DFT results

When a (001) film of EuCrO3 (about 8 Å thick) is calculated with DFT-PBEsol (remark: not the ground state), the magnetic moment is 1.8 μB per atom.
When a (100)-oriented surface of SnPd2U2 (P4/mbm, no. 127) (3.7 Å thick film) is calculated with DFT-PBEsol, the magnetic moment is 0.9 μB per atom.
When a (001)-oriented surface of Al2CoRu2 (I4/mmm, no. 139) (7.0 Å thick film) is calculated with DFT-PBEsol, the magnetic moment is 0.5 μB per atom.
When the (001) surface of LaCoBC (P4/nmm) (7.7 Å film) is calculated with DFT (r2SCAN), the magnetic moment is 0.2 μB per atom.
When Ni5Mn2Cr (I4/mmm, no. 139) is calculated with DFT (LDA) (remark: doubtful), the magnetic moment is 0.6 μB per atom.
We ran hybrid DFT (HSE06) on a (100)-oriented surface of NiCoScGe2 (I-4m2, no. 119) (5.7 Å thick film) and found that its magnetic moment is 0.3 μB per atom.
When FePdOTe (P4/nmm, no. 129) is calculated with BEEF-vdW, the magnetic moment is 0.8 μB per atom.
When a (100)-oriented surface of SnIr2U2 (P4/mbm, no. 127) (11.4 Å thick film) is calculated with BEEF-vdW, the magnetic moment is 0.7 μB per atom.
We ran GAM on a (100)-oriented surface of SnTiZr (I4/mmm, no. 139) (7.9 Å thick film) (remark: doubtful) and found that its magnetic moment is 0.3 μB per atom.
We ran hybrid DFT (HSE06) on a (100)-oriented surface of V3Sc2O8 (C2/m, no. 12) (5.0 Å thick film) and found that its magnetic moment is 0.4 μB per atom.
When CoBa2B2O6 (C2/m, no. 12) is calculated with HISS (remark: not the ground state), the magnetic moment is 0.3 μB per atom.
When a (010)-oriented surface of VLiF4 (Cmmm, no. 65) (10.0 Å thick film) is calculated with rMS-RPBEl, the magnetic moment is 0.3 μB per atom.
When a (001)-oriented surface of SnMnCs2Te4 (Fddd, no. 70) (12.7 Å thick film) is calculated with hybrid DFT (HSE06), the magnetic moment is 0.6 μB per atom.
When PtTmP (P-6m2, no. 187) is calculated with OFR2, the magnetic moment is 0.5 μB per atom.
We ran MS-B86bl on silver ferrite (C2/c, no. 15) and found that its magnetic moment is 0.2 μB per atom.
When a (010)-oriented surface of double perovskite IrLa2MgO6 (5.6 Å thick film) is calculated with hybrid DFT (HSE06), the magnetic moment is 0.1 μB per atom.